Simulation summary

crystal, symmetry, system, theory, remark, result
Ti-Cu-Al compound Ti3Cu4Al2, "P-3m1, no. 164", -, PBEsol, -, lowest zone-centre optic mode frequency (negative when imaginary) 63.32 cm^-1
Sc3Ru2Al, P4/mmm, -, SOGGA, -, N(E) within ~0.2 eV of EF 0.509 states/eV per atom
digallium pentatelluride (Ga2Te5), "I4/m, no. 87", -, r2SCAN, -, bulk modulus K 19 GPa
TaPd5Al4, P4/mmm, "(101) surface, 11.6 Å film", HSE06, -, N(E) within ~0.2 eV of EF 0.412 states/eV per atom
Pb3MgZnSn3S8, Cm, -, LDA, doubtful: it includes the strain energy of another functional's geometry, ΔEf -0.8 eV atom⁻¹
Ca-Mg-Y compound Ca3Mg4Y2, "P-3m1, no. 164", "(10-11) facet, 12.9 Å slab", PBEsol, -, work function φ 3.1 eV
strontium gold nitride Sr2AuN, "P2_1/m, no. 11", "(110) facet, 8.9 Å slab", HSE06, doubtful: it includes the strain energy of another functional's geometry, surface formation energy 0.8 J/m2
scheelite-type UGeO4, -, "(001) facet, 5.5 Å slab", PBEsol+SOC, -, net magnetization 0.3 μ_B/atom
ordered Sn0.5Si3Ge2.5C, "P1, no. 1", "neutral silicon vacancy (V_Si) (site 2 of 6), calculated in a cell of 28 atoms", r2SCAN, -, N(E) within ~0.4 eV of EF 0.196 states/eV per atom
strontium palladium silicide SrPd4Si2, "P4_2/mnm, no. 136", "(001) facet, 3.8 Å slab", r2SCAN, -, work function φ 3.6 eV
Rh-Pt compound Rh2Pt, "I4/mmm, no. 139", "(101) facet, 10.5 Å slab", r2SCAN+SOC, -, surface formation energy 2.3 J/m2
strontium nickel germanide Sr2NiGe2, "C2/m, no. 12", "(010) facet, 6.4 Å slab", r2SCAN, -, N(E) within ~0.2 eV of EF 0.712 states/eV per atom